Calculations on Zr₄ZnCdO in P1̄, triclinic with vdW-DF-cx yield a density of states within about 0.4 eV of the Fermi level of 0.818 states/eV per atom.

Calculations on a W dopant on a vanadium site (W_V) in karelianite (vanadium sesquioxide) (1 in 16) with r2SCAN meta-GGA (remark: doubtful: the cells may be in different spin or electronic states, so their differences needn't come from the stated change) yield a spin polarisation near the Fermi level of 64.77 % and a net spin moment of the cell of 23.01 μB.

With GGA-PBEsol, we obtain for a La dopant on a Np site (LaNp) in NpCo₂ in Fd3̄m, cubic (12.5% La) a lattice constant a of 6.845 Å, a mean distance from the doped site to its 16 nearest neighbours of 2.930 Å and a change in volume per atom of 2.012 %.

Calculations on a (101̄0)-oriented Yb₃AuIn₃Ge₂ surface in P6̄2m, hexagonal (18.9 Å film) with HSE06 hybrid DFT (remark: doubtful: it includes the strain energy of another functional's geometry) yield a surface energy of 0.86 J/m².

Calculations on Ni₃Fe in P4/nmm, tetragonal with GGA-PBEsol yield a formation energy of 0.00 eV per atom.

Calculations on a (101)-oriented NiGe₄ surface in P4/nbm, tetragonal (7.6 Å film) with HSE06 hybrid DFT (remark: doubtful: it includes the strain energy of another functional's geometry) yield a surface energy of 0.46 J/m².

Calculations on the (11-20) surface of PtPdAgB in R3m (7.7 Å film) with r2SCAN meta-GGA yield a mean distance to the nearest neighbour of 2.236 Å, a distance between the film's outermost nuclei of 6.251 Å and a shortest distance between two atoms of 2.003 Å.

With GGA-PBEsol, we obtain for the (010) surface of V9W in P21/m (8.4 Å film) a surface energy of 2.77 J/m².

Calculations on a neutral Tl-on-Ag antisite in Na2AgTlF6 in R3 (40-atom cell) with GW (G0W0 from r2SCAN) yield a calculated widest gap near the Fermi level of 4.737 eV and a calculated gap between filled and empty levels of 4.737 eV.

With PET-OMat-S (machine-learned potential), we obtain for a neutral Al-on-Co antisite in CoAl11 in P-3m1 (48-atom cell, Co-rich) a formation energy of 0.86 eV.

With HSE06 hybrid DFT, we obtain for a (0001)-oriented Ca₂Pd₆Si surface in R3̄m, rhombohedral (15.1 Å film) a work function of 4.37 eV.

Calculations on a Cr dopant on a Fe site (CrFe) in MnFe₃Si₄ in R3, rhombohedral (1 in 12) with GGA-PBEsol yield a lattice constant a of 6.259 Å, a lattice constant c of 7.672 Å, a mean distance from the doped site to its 13 nearest neighbours of 2.546 Å and a change in volume per atom of 0.691 %.

Calculations on Sr₃Ca₃SnSi₂ in P6̄2c, hexagonal with CAM-B3LYP yield a calculated band gap of 3.30 eV.

Calculations on a (010)-oriented slab of Mn₂Rh₃Ge (about 13 Å thick (on the ordered crystal's own axes)) with HSE06 hybrid DFT yield a density of states within about 0.2 eV of the Fermi level of 0.283 states/eV per atom, a spin polarisation near the Fermi level of 11.94 % and a largest spin moment on one atom of 4.394 μB.

With GGA-PBEsol, we obtain for a neutral N interstitial (Nᵢ) in InAl₇N₈ in Cm, monoclinic (32-atom cell) (remark: doubtful: the cell isn't fully relaxed) a calculated widest gap near the Fermi level of 1.195 eV and a calculated gap between filled and empty levels of 0.251 eV.

With EAM (force field), we obtain for PdAu₄Ag₃ in I4/mmm, tetragonal a shear modulus (Hill average) of 35.49 GPa, a Young's modulus (Hill average) of 98.55 GPa, an elastic constant C11 of 177.7 GPa, an elastic constant C12 of 141.5 GPa, an elastic constant C13 of 131.2 GPa and an elastic constant C33 of 165.1 GPa.